{"compound": "hydroxylated α-cristobalite SiO2(101) with 4.9 single silanols per nm²", "system": "reaction O-WCl4* + NH3 → O-WCl3(NH2)* + HCl (co-reactant's ligand exchange; following O-H* + WCl5 → O-WCl4* + HCl; the grafted W is bonded to one O and one OH of the surface), cell cross-section 1.63 nm² parallel to the surface", "method": "r2SCAN+rVV10", "remark": "the saddle may be that of another motion", "Bader charge of the reacting W atom at the transition state [e]": 2.46, "Bader charge of the reacting Cl atom at the transition state [e]": -0.37, "Bader charge of the reacting N atom at the transition state [e]": -1.21, "Bader charge of the reacting H atom at the transition state [e]": 0.35}
{"compound": "W(110), with half a layer of O in threefold hollows (2×1)", "system": "reaction SiH3(NiPr2) → SiH3* + NiPr2* (dissociative adsorption), 1.13 nm² cell", "method": "r2SCAN+rVV10", "Bader charge of the reacting W atom at the transition state [e]": 0.61, "Bader charge of the reacting O atom at the transition state [e]": -1.43, "Bader charge of the reacting Si atom at the transition state [e]": 2.88, "Bader charge of the reacting N atom at the transition state [e]": -1.14}